Calculated properties

crystal  system  method  remark  result
interstitial O2 in amorphous InGaZnO_x (In:Ga:Zn = 1:3:6)  at a site beside a void where it rests at charge 0 as a triplet O2 molecule, with O bonded to no metal, and O bonded to no metal, Fermi level at the conduction band minimum, against O2 gas  HISS  a learned potential made the glass; not checked against measurements, and a related check on crystals missed; without dispersion; one site in one model; includes a lasting rearrangement of the glass  formation energy in charge state -1 -0.36 eV; formation energy in charge state -2 -1.45 eV
SiHI adsorbed on the Si-terminated (112) surface of tetragonal MoSi2  -  rev-vdW-DF2  this method missed its lab check  reaction energy to form it from the gases SiH4, HI and H2 -1.57 eV